formula & space group & case & functional & remark & result & experiment \\
\hline
Fe4Pd3Ni & C2/m & - & SevenNet-0 (machine-learned potential) & - & GH 24.97 GPa; aggregate Young's modulus Y (VRH) 68.13 GPa; Poisson's ratio from the Hill-averaged bulk and shear moduli 0.364; polycrystalline longitudinal sound velocity 3.476 km s⁻¹; vt (polycrystal) 1.606 km s⁻¹; Debye temperature ΘD from the average sound velocity 229.7 K & - \\
zirconium disilicide & P2_1/m & - & rSCAN & - & theoretical band gap Eg 0.00 eV & ZrSi2 (Cmcm): band gap = 0 eV (metallic, no gap) \\
ordered Sc2Hf1.5Zr1.5Co2 & P-1 & - & DFT-r2SCAN & - & cell volume per atom 19.3 Å³ per atom & - \\
Ni2CoRu3Si4 & P2/m & - & MACE-MPA-0 (machine-learned potential) & - & bulk modulus 222 GPa & - \\
CaFe2BiO6 & R3 & Mn incorporated on the Fe sublattice (Mn_Fe) (site 2 of 2), Mn doping level: 25% & r2SCAN+rVV10 & - & density of states within about 0.4 eV of the Fermi energy 0.155 states/eV per atom; spin polarization P close to the Fermi level 30.15 %; net spin magnetic moment per cell 17 μ_B; highest spin moment of any atom 3.849 μ_B & - \\
IrBiO4 & P-1 & neutral Ir vacancy, 36-atom cell, from the pure elements & optPBE-vdW & doubtful: it includes the strain energy of another functional's geometry & energy of formation 5.53 eV & - \\
Zr2PtGa2 & P4/mbm & neutral antisite Zr on the Ga sublattice (Zr_Ga), 30-site supercell, all Δμ = 0 relative to the elemental phases & r2SCAN+D3(BJ)+SOC & - & energy of formation 2.95 eV & - \\
FrK2Ag2AuBi2 & C2/m & - & PET-MAD-S 1.6 (machine-learned potential) & - & vt (polycrystal) 1.228 km s⁻¹; Debye temperature ΘD from the average sound velocity 124.6 K & - \\
SrHg2InSb & C2/m & - & PET-OMAD-S (machine-learned potential) & - & Debye temperature ΘD from the average sound velocity 150.0 K & - \\
V3CrAl5 & Imm2 & - & DFT-PBEsol & - & density of states within about 0.4 eV of the Fermi energy 0.830 states/eV per atom; spin polarization P close to the Fermi level 8.28 %; GH 38.97 GPa; aggregate Young's modulus Y (VRH) 106.4 GPa; maximum zone-centre vibrational frequency of the computational cell 373.3 cm^-1; highest spin moment of any atom 1.056 μ_B & - \\
Mo2SSeTe2 & - & neutral Mo vacancy (next to 1 S, 2 Se and 3 Te) in a sheet, 36-atom cell & DFT-PBEsol & doubtful: the moment doesn't fit the electron count, so bands are partly filled on this k-mesh & net spin magnetic moment per cell 1 μ_B; highest spin moment of any atom 0.170 μ_B & - \\
KAgSe & P4/nmm & (100) surface, 17.8 Å film & HSEsol & - & ionisation energy 4.15 eV & - \\
α-lead chloride(001) slab & - & 5.0 Å thick layer & DFT-PBEsol & - & ionisation energy 7.23 eV & - \\
Fe4IrCoGe2 & P-4m2 & As incorporated on the Ge sublattice (As_Ge), 1/8 substitution & DFT-r2SCAN & doubtful & net spin magnetic moment per cell 45.34 μ_B & - \\
CaCuAs(11-20) slab & P-6m2 & 8.1 Å thick layer & r2SCAN+rVV10 & - & E_vac − E_CBM 3.55 eV & - \\
CeAgCd2 & Fm-3m & - & DFT-PBEsol & - & lattice constant a 7.070 Å & - \\
Fe2NiGa inverse Heusler alloy & - & - & N12 & doubtful: it includes the strain energy of another functional's geometry & formation energy per atom -0.25 eV atom⁻¹ & - \\
PdCuAl2 & Fm-3m & Ni incorporated on the Pd sublattice (Ni_Pd), 1/8 substitution & WC & - & density of states within about 0.4 eV of the Fermi energy 0.208 states/eV per atom & - \\
SrInSn4 & Immm & (010) surface, 10.5 Å film & DFT-HSE06 & - & work function φ 4.00 eV & - \\
TiWP2 & P-3m1 & neutral Ti vacancy, 36-atom cell, from the pure elements & r2SCAN+SOC & - & energy of formation 3.38 eV & - \\
Ta3W4Cr & P4/mmm & V substituting for W (14-fold site), 1 in 16 & DFT-r2SCAN & - & lattice constant a 3.167 Å; lattice parameter c 12.73 Å; doped-site bond distance d_avg, averaged over the 14 nearest neighbours 2.896 Å; relative change in volume per atom -0.408 % & - \\
mercuric iodide & I4_1/amd & atomically thin sheet, 2-layer & rVV10 & - & conduction-band effective mass 0.30 m0 & - \\
TiNbMo & P3m1 & - & PET-OMAD-S (machine-learned potential) & - & GH 48.31 GPa; aggregate Young's modulus Y (VRH) 131.8 GPa; C11 225.0 GPa; C12 140.6 GPa; C13 131.4 GPa; C33 201.9 GPa & - \\
ordered Ba0.75Sr0.25Mg2 & R3m & Sn incorporated on the Mg sublattice (Sn_Mg) (site 4 of 4), 1/32 substitution & DFT-PBEsol & - & density of states within about 0.4 eV of the Fermi energy 0.827 states/eV per atom & - \\